Calculated properties

At the r²SCAN level, Cu4Sb in I4/m shows a real part ε_1 of the complex permittivity for 633 nm light of -11 and an ε_2 at 633 nm of 20.